1. hexagonal NiS(11$\bar{2}$0) surface, 5.1 Å slab: PBEsol surface formation energy 0.7 J m-2
2. SnSi$_3$O$_8$ (space group No. 65), neutral oxygen vacancy (next to 3 Si), 24-atom supercell, referenced to the pure elements: vdW-DF-C09 ΔE$_f$ 6.5 eV
3. SnGeO4 (space group Pmn21), (100) surface, 4.6 Å film: PBE ionisation energy 6.6 eV
4. SrAlSi(11$\bar{2}$0) surface (space group No. 187), 4.2 Å slab: PBEsol electron work function 3.5 eV
5. TaWMo$_2$Se$_8$ (space group No. 25), substitutional iodine on the selenium site (next to 1 Mo and 2 W), substitution level 1/16: PBE+D3(BJ) density of states within about 0.4 eV of the Fermi energy 0.248 states/eV per atom
6. 2H-MoS2 (space group P63/mmc), neutral Mo vacancy, under +2% of biaxial strain in the (0001) plane, 24-atom cell: LDA (remark: doubtful: the moment doesn't fit the electron count, so bands are partly filled on this k-mesh) total spin magnetic moment of the cell 1.74 Bohr magnetons, largest on-site spin moment 0.224 Bohr magnetons
7. Ga$_5$P$_2$As$_3$(0 1 0) surface (space group No. 8), 3.9 Å slab: MACE-MPA-0 (machine-learned potential) surface formation energy 0.6 J m-2
8. CoFe(1 1 0) surface (space group No. 221), 7.9 Å slab: r2SCAN total magnetic moment per atom 2.3 Bohr magnetons per atom